Computed values

Task: estimate the r2SCAN result for V3Te2Se2 in C2/m.
Answer: bulk modulus B 59 GPa

Task: estimate the r2SCAN result for La2AlGe6 (lanthanum aluminum germanide) in C2/m.
Answer: distance between nearest germanium atoms 2.48 Å, nearest-neighbour Al–Ge distance 2.58 Å and nearest-neighbour La–Ge distance 3.18 Å